Simulation summary

1. ordered MgSe0.75S0.25 (Pm-3m), strained +1.2% in shear between [001] and [110]: GW (G₀W₀@PBE) calculated direct gap Eg,dir 2.916 eV